Within r²SCAN, CaScZn₂ (P4/mmm) is found to have an interband ε2 (3 eV) of 11 and an interband ε2 (5 eV) of 4.6.
Within r²SCAN, CaLa₃Sn₂ (Ibam) is found to have a mean Bader basin volume (Ca) of 16.5 Å³, a mean Bader basin volume (La) of 30.3 Å³ and a mean Bader basin volume (Sn) of 48.3 Å³.
Within r²SCAN, TmPd₂Si₂ (I4/mmm) is found to have a volume of 17 Å³ per atom.
Within r²SCAN+U, Li₄MnIrO₆ (C2) is found to have a mean spins with what they induce (Mn) of 3 μB and a mean spins with what they induce (Ir) of 1 μB.